{"formula": "a-SiO2 with an OH site density of 4.1 sites/nm²", "case": "reaction O-H* + Ti(NMe2)4 → O-Ti(NMe2)3* + HNMe2 (Ti(NMe2)4 = tetrakis(dimethylamido)titanium), 1.45 nm² cell", "xc": "r2SCAN+rVV10", "remark": "this method missed its lab check on barriers; a higher saddle may lie on the way; an unconfirmed saddle; one patch of a glass that a learned potential made; the saddle may be that of another motion; the slab has a lower form", "transition-state energy (relative to the separated reactants) [eV]": -1.36, "largest barrier from a minimum on the path itself [eV]": 0.00}